Calculated properties

With EAM (force field), we obtain for face-centered cubic nickel a bulk modulus of 180 GPa. As measured, Ni (Fm-3m) has a bulk modulus of 190 GPa (fcc).
With GFN1-xTB (tight binding), we obtain for MoSSe (P-3m1) (remark: doubtful: it relaxed to a cell whose proportions differ from the given one's by over 8%) a bulk modulus of 48 GPa.
Calculations on ordered In0.5Sc0.5N (P4/mmm) with revPBE yield a bulk modulus of 164 GPa.
Calculations on fcc palladium with DFT (PBEsol) yield a bulk modulus of 219 GPa. Experiment gives it a bulk modulus of 180 GPa (fcc).
With PET-OMat-S (machine-learned potential), we obtain for Zn2NiO3 (P-3m1) (fixed Mn2NiO3 cell) a bulk modulus of 115 GPa.
Calculations on ordered InP0.5Sb0.5 (P-4m2) with DFT-LDA yield a bulk modulus of 56 GPa.
Calculations on Ba2PbTiO6 (Fm-3m) with MACE-MPA-0 (machine-learned potential) yield a bulk modulus of 131 GPa.
With GFN1-xTB (tight binding), we obtain for ordered Ge0.1Si0.9 (Cm) a bulk modulus of 83 GPa.
With DFT (PBEsol), we obtain for LiAgPtSn (F-43m) a bulk modulus of 115 GPa.
Calculations on CuBrI (P-4m2) with PBE+D3(BJ) yield a bulk modulus of 21 GPa.
Calculations on ordered Nb0.5Ta0.5C (P4/mmm) (fixed ZrTaC2 cell) with PET-OMAD-S (machine-learned potential) yield a bulk modulus of 229 GPa.
With rigid-ion Morse (force field), we obtain for MnSnO3 (R3c) a bulk modulus of 166 GPa. When MnSnO3 (perovskite, Pnma) is measured, the bulk modulus is 196 GPa (powder, isothermal, high-pressure phase, extrapolated to zero pressure, K' assumed 4, diamond anvil cell XRD).